Computed values

Formula & Space group & Method & Result \\
\hline
WNb2O8 & Pmn2_1, #31 & HSE & theoretical Eg^dir 4.09 eV \\
Sr2SbO6P & Cmc2_1, #36 & HSE & theoretical Eg^dir 3.95 eV; theoretical band gap including spin-orbit coupling 3.92 eV \\
PdScAs & F-43m, #216 & HSE & theoretical Eg^dir 1.04 eV; theoretical band gap including spin-orbit coupling 0.70 eV \\
ZrAl2ZnN4 & Pc, #7 & HSE & theoretical Eg^dir 4.70 eV; theoretical band gap including spin-orbit coupling 4.13 eV \\
PtSr4O6 & R-3c, #167 & r²SCAN & theoretical Eg^dir 2.66 eV \\
Ir9LaRb10O30 & R-3m, #166 & HSE & theoretical Eg^dir 1.16 eV \\
GaInTe3 & Cc, #9 & HSE & theoretical Eg^dir 1.35 eV \\
BaMgO2 & P3121 & HSE & theoretical Eg^dir 4.82 eV \\
LiBeVO4 & I-4 & HSE & theoretical Eg^dir 5.36 eV \\
Ga8Mn9S20 & P3m1, #156 & HSE & theoretical Eg^dir 1.30 eV \\
La2O4 & C2/m, #12 & HSE & theoretical Eg^dir 5.44 eV; theoretical band gap including spin-orbit coupling 5.27 eV \\
Cd2Sr3As2Se2 & R-3m, #166 & HSE & theoretical Eg^dir 1.61 eV \\
Ag2Au4Ga3Al3O12 & C2/m & HSE & theoretical Eg^dir 1.98 eV; theoretical band gap including spin-orbit coupling 1.87 eV; ΔE vs. competing phases 12 meV per atom \\
tetragonal YLiO2 & I4_1/amd, #141 & HSE & theoretical Eg^dir 5.95 eV; theoretical band gap including spin-orbit coupling 5.90 eV \\
gallium oxide chloride & Pca2_1, #29 & HSE06+D3 & theoretical Eg^dir 4.37 eV; theoretical band gap including spin-orbit coupling 4.36 eV; crystallographic density Dx 3.42 g/cm³; ΔE vs. competing phases 1 meV per atom \\
BeZn3Te4 & P-43m, #215 & HSEsol & theoretical Eg^dir 2.73 eV; theoretical band gap including spin-orbit coupling 2.40 eV; crystallographic density Dx 5.63 g/cm³; ΔE vs. competing phases 14 meV per atom \\